Crystal & Space group & Case & Theory & Remark & Result & experimental value \\
\hline
amorphous Al2O3 with 7.2 F per nm² & - & etch step HBr(g) → Br (on 1 Al) + H (on 1 O) (HBr splitting its H-Br bond, starting over Al and O), 1.11 nm² cell & HSE06-D3(BJ)//r2SCAN+rVV10 & a surface atom is also pulled from its site; one patch of a glass that a learned potential made; the surface is metastable, as it has a lower form & theoretical HOMO–LUMO gap of the thin slab with the reaction products adsorbed, including surface states 4.82 eV & - \\
amorphous Ga-Zn oxide (Ga:Zn = 1:1) & - & Zn atom (neighbours O at 1.92, 1.93 and 2.00 Å; H at 1.67 Å; nearest metal Zn at 2.69 Å; 1.67 Å from the defect) at interstitial H (charge 0; as H on metal; nearest metals Zn at 1.7 Å, Zn at 1.9 Å, Ga at 3.1 Å, Zn at 3.4 Å and Ga at 3.6 Å) & LAK on r2SCAN geometries & a learned potential made the glass; the structure isn't a minimum in HSE06; the isotropic part lacks core polarization; this form is never the stable one in HSE06 & ⁶⁷Zn isotropic hf coupling 29.1 MHz; principal value of A(⁶⁷Zn) with the smallest magnitude 13.3 MHz; ⁶⁷Zn hyperfine tensor eigenvalue of second-largest magnitude 23.1 MHz; ⁶⁷Zn hyperfine coupling A$_{zz}$ (largest-magnitude principal value) 50.9 MHz & - \\
the reaction AlBr* + H* → Al* + HBr* on Al/Sc-terminated Al3Sc(111) & - & - & optB88-vdW//rev-vdW-DF2 & this method puts whole depositions too far uphill & ΔE$_{rxn}$ (species adsorbed separately) 1.77 eV & - \\
H_i defect in amorphous In-Ga-Zn oxide, cation ratio In:Ga:Zn = 5:1:3 & - & charge -1 (hydroxyl), O–Zn bond length 2.04 Å, O–In 2.13 and 2.47 Å, H to next O 1.72 Å & r²SCAN & a learned potential made the glass; this method's wavenumbers just missed their lab check & harmonic wavenumber of the O–H stretching mode 3332 cm⁻¹; O–H bond length 0.985 Å; q$_{Bader}$(H) 0.60 e & - \\
zinc selenide (ZnSe) & F$\bar{4}$3m & intrinsic SF on (111), free-electron density of 2×10²⁰ /cm³ & r²SCAN & not checked against measurements & fault energy per unit area 21.2 mJ/m² & - \\
interstitial H near the interface of Hf$_{0.5}$Zr$_{0.5}$O$_{2}$/SiO$_{2}$ on Si(001) & - & 1.4 Å into the amorphous Hf0.5Zr0.5O2 from interface 3, the second interface of SiO2 with Hf0.5Zr0.5O2, bonded to 1 O at charge +1, bonded to 2 Hf + 1 Zr at charge -1 & HSE & one site in one model; shallow levels aren't counted; includes a wider rearrangement of the stack; its depth differs with its charge & equilibrium trap charge state with E$_{F}$ at E$_{v}$ of Si 1 e; equilibrium defect charge for the Fermi level at E$_{C}$ of Si -1 e & - \\
Si & - & $\mathrm{Ge_{Si}}$–$\mathrm{v_{Si}}$, charge -1, spin 3/2, about C3v symmetry, nucleus: Si with 4 Si at 2.36 to 2.37 Å, 6.54 Å from the atom with the most spin, mean of 3 alike & r2SCAN on HSE06 geometries & the ground state is unsure & spin-up minus spin-down electron count in the atom's Voronoi cell 0.030 electrons & - \\
Sb in place of one Si atom in the top plane of the Si-terminated TaSi2(10-12) surface & - & - & rev-vdW-DF2 & - & height of Sb relative to the top atomic plane of the clean surface 0.43 Å; Sb offset from the lattice site 0.44 Å; shortest Sb–Si distance 2.80 Å; shortest Sb–Ta distance 2.86 Å; Bader charge of the antimony atom -0.31 e; maximal displacement magnitude among host atoms 0.05 Å & - \\
ruthenium oxide (RuO$_{2}$) & P4$_{2}$/mnm & - & RPBE//rev-vdW-DF2 & not checked against measurements; open d shells are described poorly without a U & Gibbs energy of formation, harmonic approximation, 200 °C, O$_{2}$ pressure 1 bar, from solid Ru -0.514 eV/atom; Gibbs energy of formation, harmonic approximation, 300 °C, O$_{2}$ pressure 1 bar, from solid Ru -0.451 eV/atom; Gibbs energy of formation, harmonic approximation, 400 °C, O$_{2}$ pressure 1 bar, from solid Ru -0.388 eV/atom & - \\
AlCpI adsorbed on Al-terminated γ-TiAl(110) & - & - & rev-vdW-DF2 & - & d$_{min}$(Al–Ti), adsorbate Al to surface Ti 2.57 Å; shortest adsorbate-surface Al-Al bond length 2.79 Å; d$_{min}$(I–Al), adsorbate I to surface Al 2.79 Å; longest Al-C bond length in the adsorbate 2.54 Å; longest intra-adsorbate C-C bond length 1.46 Å; aluminum–iodine bond length in the adsorbate 2.90 Å & - \\
amorphous InGaZnO_x (In/Ga/Zn molar ratio 2/3/1) & - & O vacancy (charge +1; the missing O was bonded to 1 In and 2 Ga; nearest metals Ga at 1.7 Å, In at 2.1 Å, Ga at 2.6 Å, Ga at 2.6 Å and Ga at 3.4 Å) & HSE06 on r2SCAN geometries & not checked against measurements; a learned potential made the glass; this form is never the stable one in HSE06 & standard deviation of the full EPR spectrum due to In, Ga and H hyperfine splittings 109.4 mT; overall ESR hyperfine broadening from In, Ga and H nuclei (standard deviation σ, single dominant nucleus excluded) 37.1 mT; spin-density participation ratio normalised to a cell of about 170 atoms 0.028 & - \\
rearranged bare (0001) surface of β-Si$_{3}$N$_{4}$ after fluorine replaces 2.7 nitrogen atoms per square nanometer in a ratio of 3 F to one N & - & reaction N(surface) + 3 HF(g) → 3 F(surface) + NH3(g), A = 1.50 nm² per surface cell & rev-vdW-DF2//r2SCAN+rVV10 & not checked against measurements; a rebuilt layer, which a real surface needn't reach; its edge-sharing tetrahedra may be unusually reactive; this coverage is unstable against its neighbours, or a lower structure was missed & ΔE$_{r}$ averaged over coverage from 0 to this value -6.87 eV; average reaction energy from 2.0 per nm² to this coverage -2.23 eV & - \\
thermal ALD of WSi$_{2}$ on the Si-terminated (112) face of WSi$_{2}$ in its tetragonal structure (WOCl$_{4}$ pulse, then SiCl$_{4}$ pulse, then H$_{2}$ pulse) & - & doses: 10 Pa for 2 s then 100 Pa for 10 s then 100 Pa for 10 s, with 5 s purges & a mean-field microkinetic model on RPBE//rev-vdW-DF2 (worse than guessing on published processes) & this model missed its lab check; some by-products' volatility is assumed; saturation is unsure, as dense layers rebuild the surface; no growth of WSi2, with solid SiO2 favoured; that may be false, as this functional puts deposition too far uphill & net GPC (Si, 100 °C) 0.00 atoms/nm²; net GPC (W, 100 °C) 0.00 atoms/nm²; net GPC (Si, 200 °C) 0.00 atoms/nm²; net GPC (W, 200 °C) 0.00 atoms/nm² & - \\
Ge & - & $\mathrm{Hf_{Ge}}$, q = 0, Hf displaced into an interstitial–vacancy-like geometry, n$_{def}$ = 1 × 10²⁰ cm⁻³ & r2SCAN + T-matrix and Boltzmann transport & this method missed its lab check; rough, as its electronic state depends on the k-points & average phonon-defect scattering rate at 0.5 THz due to force-constant changes only 0.74 ns⁻¹; average phonon-defect scattering rate at 1 THz due to force-constant changes only 54 ns⁻¹; average phonon-defect scattering rate at 1.5 THz due to force-constant changes only 120 ns⁻¹; average phonon-defect scattering rate at 2 THz due to force-constant changes only 93 ns⁻¹; average phonon-defect scattering rate at 3 THz due to force-constant changes only 140 ns⁻¹; average phonon-defect scattering rate at 4 THz due to force-constant changes only 230 ns⁻¹ & - \\
amorphous InGaZnO$_{4}$ & - & O atom (bonded to 1 In, 1 Ga and 2 Zn; 3.28 Å from the defect) at interstitial H (charge -1; as H on metal; nearest metals Zn at 1.7 Å, Zn at 1.8 Å, Ga at 3.0 Å, Ga at 3.0 Å and Zn at 3.2 Å) & HSE06 on r2SCAN geometries & such values missed their lab check; a learned potential made the glass; usually not the lowest form at this charge; the sign means little, as η is near 1 & ¹⁷O C_Q -3.31 MHz & - \\
Mo$_{3}$Al intermetallic & Pm$\bar{3}$n & - & r²SCAN & - & a-axis lattice constant 4.952 Å & a = 4.95 Å (A15) \\
amorphous In-Ga-Zn oxide (In:Ga:Zn = 1:2:1) & - & O atom (of a hydroxyl; neighbours Zn at 1.99 Å (which has 4 O), Zn at 2.03 Å (4 O), Zn at 2.09 Å (4 O); H at 0.967 Å; 0.97 Å from the defect) at interstitial H (charge +1; as a hydroxyl; nearest metals Zn at 2.5 Å, Zn at 2.5 Å, Zn at 2.5 Å, Ga at 3.2 Å and Ga at 3.2 Å) & r2SCAN ΔSCF & a learned potential made the glass; without the cell's charged background, about 0.2 eV higher per unit of positive charge & O 1s binding energy relative to the average for oxygen in the defect-free film 1.71 eV & - \\
H interstitial in amorphous Ga-Zn-O (Ga:Zn = 2:1) & - & 168-atom cell, configuration 3 & HISS & a learned potential made the glass; not checked against measurements & level depth E$_{C}$ − ε(+1/-1) with each charge at its own most stable site (charge -1 limited to the hydride form) 0.01 eV; (+1/-1) charge transition level below the conduction band minimum, between the most stable site of each charge state 0.11 eV & - \\
H2O2 adsorbed on amorphous HfO2 with 6.7 OH per nm² & - & coverage 0.84 per nm², intact & r2SCAN+rVV10 & not checked against measurements; one small patch, and a learned potential made the glass & adsorption energy (negative if bound) -1.34 eV & - \\
amorphous SiO$_{2}$ surface bearing 1.4 free OH groups per square nanometer & - & etch step (*O)3SiF + H2O(g) → (*O)2SiF(OH) + *OH (H2O breaking the Si-O back bond), cleavage of the 1.66 Å bond of the Si initially coordinated by F at 1.58 Å and O at 1.62, 1.64 and 1.66 Å, cell area 1.45 nm² & HSE06-D3(BJ)//r2SCAN+rVV10 & one patch of a glass that a learned potential made; one site of one small amorphous model; the surface is metastable, as it has a lower form & theoretical electronic band gap of the thin slab prior to the step, with surface states included 6.88 eV; slab HOMO energy vs. vacuum before the reaction step -8.99 eV; slab LUMO energy vs. vacuum before the reaction step -2.11 eV; theoretical E$_{g}$ of the thin slab at the TS, surface states included 6.85 eV; theoretical HOMO–LUMO gap of the thin slab with the reaction products adsorbed, including surface states 7.04 eV & - \\
a-TiO$_{2}$ with a surface OH coverage of 4.1 per nm² & - & bis(ethylcyclopentadienyl)ruthenium adsorbed on a full inhibitor layer of acetylacetone (enol) (bound by Hacac + OH* → C5H7O2* + H2O; 2.0 per nm²), slab cell with a surface area of 1.46 nm² & transition-state theory on r2SCAN+rVV10 & not checked against measurements; one patch of a glass that a learned potential made; with estimated vibrations & Arrhenius desorption activation energy of the intact molecule at 250 °C 1.01 eV; log10 of the frequency factor for molecular desorption in s⁻¹ at 250 °C 18.2; log10[k$_{des}$,mol (s⁻¹)] at 150 °C 6.2; log10[k$_{des}$,mol (s⁻¹)] at 250 °C 8.5; log10[k$_{des}$,mol (s⁻¹)] at 350 °C 10.1 & - \\
HNMe2 adsorbed on fluorinated rutile SnO2(110), with 4.7 terminal F and 4.7 bridging F per nm² & - & undissociated, 0.78 molecules/nm² & r2SCAN+rVV10 & the gap nearly closes, so it's sensitive to the cell and method & shortest H···F hydrogen-bond distance (adsorbate N-H donor) 2.02 Å; largest change in carbon-nitrogen bond length on adsorption -0.026 Å; largest change in nitrogen-hydrogen bond length on adsorption 0.010 Å & - \\
β-Ga$_{2}$O$_{3}$ & - & $\mathrm{C_{O}}$, three-coordinate oxygen site bonded to two tetrahedral gallium atoms, charge-neutral, carbon displaced from the site on relaxation, 1 × 10²⁰ defects per cm³, orientationally averaged & PBEsol (partly with r2SCAN force constants) + T-matrix and Boltzmann transport & the same calculation in r2SCAN missed its lab check & lattice thermal conductivity κ$_{L}$ at room temperature for a boundary mean free path of 20 nm 5.14 W/mK; lattice thermal conductivity κ$_{L}$ at room temperature for a boundary mean free path of 100 nm 8.21 W/mK; lattice thermal conductivity κ$_{L}$ at room temperature for a boundary mean free path of 1000 nm 12.4 W/mK & - \\
CCHCH$_{2}$CCCHCHC on Rh(211) & - & - & rev-vdW-DF2 & - & adsorbate net charge from Bader charge analysis -0.99 e; change in work function due to adsorption of one adsorbate per 1.07 nm² -0.72 eV; highest harmonic wavenumber of the adsorbate 3037 cm⁻¹ & - \\
aqueous [Ru(C$_{2}$H$_{3}$N)(H$_{2}$O)$_{5}$]³⁺ ion & - & octahedral, doublet, ligand bound by 1 N; ligand, in any protonation state: acetonitrile & B3LYP-D4/C-PCM with no outer waters & - & largest harmonic vibrational wave number ν̃ 3776 cm⁻¹ & - \\
a shorted capacitor of polar (Pca21) HfO2 (001) between Ti-ended TiN(111) electrodes & - & 8 cation planes thick, rock-salt TiN strained to fit the film, abrupt single-domain model, polarization counted from cubic fluorite, planes counted from the interface that the polarization points away from & r2SCAN+rVV10 & not checked against measurements & layer-averaged cation Bader charge (cation layer 7) 2.64 e; layer-averaged cation Bader charge (cation layer 8) 1.89 e & - \\
NH adsorbed on bare Ir(111) & - & coverage 0.98 per nm², intact & r2SCAN+rVV10 & - & d$_{min}$(N_ads-Ir_surf) 2.00 Å; largest change in nitrogen-hydrogen bond length on adsorption -0.024 Å & - \\
CuAl$_{2}$ intermetallic & I4/mcm & $\mathrm{Mg_{Al}}$, chemical potentials bounded by the elemental phases or spontaneous vacancy formation, competing compounds not considered & optB86b-vdW on r2SCAN geometries & not checked against measurements & defect formation energy of dissolved Mg, Cu-rich chemical potentials, bulk Mg reference -0.09 eV; defect formation energy of dissolved Mg, Al-rich chemical potentials, bulk Mg reference 0.15 eV & - \\
MoSi2 & I4/mmm & slip by [100] on (011), between atomic planes 1.00 Å apart, under 3% tensile strain along the plane's normal, counting the work against that constant stress & r²SCAN & - & magnitude of the slip vector 3.202 Å & - \\
Hf$_{2}$Zn intermetallic & I4/mmm & after r2SCAN structural relaxation & PBEsol + Boltzmann transport with a constant relaxation time & the same calculation in r2SCAN missed its lab check on Hall coefficients for a constant mean free path & ordinary low-field Hall coefficient R$_{H}$ for B ∥ a at 295 K (negative for electrons) -3.82 ×10⁻¹⁰ m³/C; ordinary Hall coefficient R$_{0}$ in the low-field limit (T = 295 K, H ∥ c, negative for electrons) -2.95 ×10⁻¹⁰ m³/C; orientationally averaged weak-field ordinary Hall coefficient at 295 K -3.53 ×10⁻¹⁰ m³/C & - \\
an O vacancy near the interface of monoclinic HfO2(001) on amorphous SiO2 & - & 1.9 Å into the amorphous SiO2 from interface 2, at a site bonded to 2 Si & HISS & one site in one model; a nearby site is lower; a lower state of another sort isn't counted; the same calculation in HSE06 missed its lab check & E(+2/0) − E$_{v}$, m-HfO$_{2}$ 3.13 eV & - \\
gaseous BCl2(NCO) & - & name: dichloro(isocyanato)borane & ωB97M-V//ωB97X-D3(BJ) & - & weight of B-centered 2p orbitals in the relaxed anion's excess-electron orbital 41 %; weight of Cl-centered 3p orbitals in the relaxed anion's excess-electron orbital 17 %; weight of B-centered 2s orbitals in the relaxed anion's excess-electron orbital 15 %; weight of C-centered 2p orbitals in the relaxed anion's excess-electron orbital 7 %; weight of O-centered 2p orbitals in the relaxed anion's excess-electron orbital 4 %; fraction of the relaxed anion's excess-electron orbital outside the occupied free-atom shells 13 % & - \\